Calculated properties

When a substrate-free HfO₂ film 5 cation layers thick, cut parallel to the (100) plane of the antipolar Pbca crystal (indices in the a, b, c = 10.0, 5.2, 5.0 Å setting, adsorbate-free) is calculated with one-shot HSE06 on r²SCAN+rVV10 orbitals and geometries (remark: not checked against measurements; it may have no barrier to the lower form; only metastable), the specific surface energy (mean of both faces) is 2.01 J/m^2 and the E_rel (reference: bulk monoclinic P21/c) is 715.7 meV per cation.
We ran harmonic transition-state theory on r²SCAN+rVV10//rev-vdW-DF2 on the formation of SiHCl₂* and H* from SiH₂Cl₂* on the Co/Si-terminated CoSi(100) slab with CH₂CHCH₂ preadsorbed at a surface density of 3.4 nm⁻² (lateral cell area: 1.17 nm²) (remark: the same calculation in rev-vdW-DF2 missed its lab check on clean surfaces' barriers; the layer rearranges into a higher form than its reference, and a lower one may exist; the slab's lower magnetic state isn't used) and found that its lg(k_rev/s⁻¹) at 300 °C, site-normalised, unit coverages is 10.1 and its log10 of the probability of reaction per impinging gas molecule at 300 °C, provided the layer does not block it is 0.0.